Simulation summary

crystal & system & functional & remark & result \\
\hline
GaN & Mn–Li defect pair (Mn_Ga–Li_i), charge +1, spin 2, about C1 symmetry, nucleus: N with 1 Li at 1.93 Å, 3 Ga at 1.95 to 1.99 Å and 1 Mn at 2.13 Å, 2.13 Å from the atom with the most spin & PBEsol on HSE06 geometries & - & isotropic part of the nitrogen-14 hyperfine tensor 5.60 MHz; axial part b of the ¹⁴N hyperfine interaction (A∥ = a_iso + 2b) 0.67 MHz; ¹⁴N quadrupole coupling constant e²qQ/h -0.77 MHz; Voronoi atomic spin population ρ 0.083 electrons \\
AlN & B–C defect pair (BAl–CN), charge 0, spin 1/2, about C1 symmetry, nucleus: N with 1 B at 1.66 Å and 3 Al at 1.91 to 1.92 Å, 2.66 Å from the atom with the most spin & r2SCAN on HSE06 geometries & in a test radical the isotropic part was over 25% off the all-electron value & isotropic part of the nitrogen-14 hyperfine tensor 8.40 MHz; axial part b of the ¹⁴N hyperfine interaction (A∥ = a_iso + 2b) 2.19 MHz \\